Computed values

According to SevenNet-0 (machine-learned potential), Fe2Co2PtNi (P4mm, no. 99) has a formation energy from the elements of 0.02 eV/atom.
According to GGA-PBE, TaNbO5 (P1, no. 1) (P1 configuration, 67% heteroatomic pairs) (remark: doubtful: the cells may differ in a second way, such as a distortion that only some of them made, so their differences needn't come from the stated change) has a density of 5.910 g/cm^3 and a mean nearest-neighbour distance of 1.874 angstrom.
According to HSE06@PBE, LiAgGa2S4 (I-42m, no. 121) has a theoretical min. direct gap of 2.597 eV.
In the lab, unstrained GaN (cubic, F-43m) shows a band gap of 3.3 eV. According to GW (G₀W₀@PBE), cubic gallium nitride (biaxially strained by +1.5% in the (001) plane, cell otherwise fixed) has a theoretical min. direct gap of 2.317 eV.